Task: estimate the mBEEF result for In2Al2P3As in R3m (uniaxially strained by -1% along [0001]).
Answer: calculated smallest direct gap 1.645 eV

Task: estimate the B3LYP result for ZrP2O6F2 in P-3m1.
Answer: calculated smallest direct gap 6.319 eV

Task: estimate the HSE result for YAlWO6 in P312.
Answer: calculated smallest direct gap 4.760 eV

Task: estimate the r2SCAN+D3(BJ) result for K2GaScO4 in P2/m.
Answer: calculated smallest direct gap 4.024 eV